Within DFT-HSE06, a V_O complex with 2 N replacing 2 neighboring O, near the a-SiO2/a-InGaZnO4 interface (within non-crystalline InGaZnO4, 6.4 Å from interface no. 1) (remark: one site in one model; the defect moves or rebonds away from this site; this method missed its lab check) is found to have an isotropic N-14 hyperfine coupling of the atom with the most spin (charge state +5) of 49.0 MHz.
Within PBEsol on r2SCAN geometries, one impact of a neutral 50 eV Ar atom on bare p(2×2)-reconstructed Si0.5Ge0.5(100) surface with buckled dimers (incident at 55° from the normal, on a line that passes 0.66 Å from Si 3.0 Å below the top and 1.91 Å from Si 1.8 Å below the top, slab at 0 K, at the moment of the greatest force on the projectile) (remark: not checked against measurements; one trajectory, not a mean) is found to have a potential energy (relative to the slab at rest and the projectile far away) of 16.24 eV.
the aqueous cleavage of the Si-C bond of Si(OH)3-CF3 (a cluster model of a low-k film, as made or after a plasma) by water (3 further explicit waters, in pure water, associative path) was studied in ωB97M-V/SMD//B3LYP-D4 (remark: this method missed its lab check), where its electronic energy of the reactant complex relative to the separated reactants equals -47.1 kJ/mol, its electronic energy of the first transition state relative to the separated reactants (Si-O forms) equals -34.3 kJ/mol, its electronic energy of the intermediate relative to the separated reactants (adduct) equals -44.1 kJ/mol, its electronic energy of the second transition state relative to the separated reactants (Si-C breaks and 2 H transfers) equals 34.9 kJ/mol and its electronic energy of the product complex relative to the separated reactants equals -158.1 kJ/mol.
Within r2SCAN ΔSCF on r2SCAN+rVV10 geometries, a C atom (in C5H7O2; bonded to H and 2 C) of reacted acetylacetone (enol) (split into C5H7O2 (on Al) and H (on O)) on hydroxyl-covered α-Al2O3(1-102) bearing 4.1 bridging and 4.1 terminal OH per nm² (surface coverage 0.82 nm⁻²) (remark: not checked against measurements; other products may be lower) is found to have a core-level C 1s binding-energy shift (relative to C bonded to H and 2 C in gaseous Hacac) of -0.57 eV, an initial-state part of the C 1s shift (relative to C bonded to H and 2 C in gaseous Hacac) of 0.57 eV and a final-state (screening) part of the C 1s shift (relative to C bonded to H and 2 C in gaseous Hacac) of -1.14 eV.
Ti substituting for Mg (Ti(Mg)) in MgO (net magnetization 0 μB (q = +2), 1 μB (q = +1)) was studied in HISS (remark: the carrier changes its orbital on the way; from an extrapolated curve; such barriers missed their lab check, and real ones can be far lower), where its classical capture barrier from the configuration-coordinate curves (electron capture at charge +2) equals 1.84 eV.
Hf at the coincidence interface of Mo(110) with N-terminated TiN(111) (most stable site, one solute atom per 0.98 nm², matched at 14:13 surface cells, rotated by 0.8°, TiN strained by 0.2% and -2.7%) was studied in DFT-r2SCAN (remark: an idealized interface, with no sites tried inside the TiN), where its shortest Hf-N distance from the solute equals 2.13 Å, its shortest Hf-Mo distance from the solute equals 2.73 Å, its Bader charge of the Hf solute equals 1.72 e and its Voronoi volume of the Hf solute equals 14.1 Å³.
A C atom (bonded to 2 H, N and C; C-N 1.46 Å, C-C 1.53 Å; one of 3 alike) of intact adsorbed Zr(NEtMe)4 on clean β-Si3N4(0001) surface (surface coverage 0.67 nm⁻²) was studied in PBEsol ΔSCF on r2SCAN+rVV10 geometries (remark: its lab check passed, but had no case like this; the surface is metastable, as it has a lower form; partly dissociated, with a bond stretched by over 18%), where its core-level C 1s binding energy (from the vacuum level of the adsorbate-free surface, calibrated to one measured line) equals 291.38 eV.
SiH2I2 adsorbed on Si-terminated NbSi2(10-12) precovered with 7.8 CH3O per nm² (1.53 nm² cell) was studied in RPBE//rev-vdW-DF2 (remark: the same calculation in rev-vdW-DF2 missed its lab check on clean surfaces; the surface itself rearranges; it may split as it lands; an adsorbate has partly split; an adsorbed state may be short-lived; it binds differently on the clean surface), where its change in adsorption energy from the clean surface (positive if weaker) equals 0.55 eV.